Simulation summary

With r2SCAN meta-GGA, we obtain for Zr2PdCu (P4/mmm) a DOS at the Fermi level of 0.94 per eV per atom. With r2SCAN meta-GGA, we obtain for Y₂InSi (P2₁/m) a DOS at the Fermi level of 0.64 per eV per atom. With r2SCAN meta-GGA, we obtain for Sr₂Au₆Si (Fm3̄m) a DOS at the Fermi level of 0.33 per eV per atom. Calculations on MgHf₂Zn₂ (P4/mbm) with r2SCAN meta-GGA yield a DOS at the Fermi level of 0.67 per eV per atom. With r2SCAN meta-GGA, we obtain for Co2Pt (I4/mmm) a DOS at the Fermi level of 0.76 per eV per atom. With r2SCAN meta-GGA, we obtain for Ba₂CuAg (Amm2) a DOS at the Fermi level of 0.75 per eV per atom. With r2SCAN meta-GGA, we obtain for PrPt₃B (P4mm) a DOS at the Fermi level of 0.12 per eV per atom. With r2SCAN meta-GGA, we obtain for Sr₂AgZn (P2₁/m) a DOS at the Fermi level of 0.67 per eV per atom.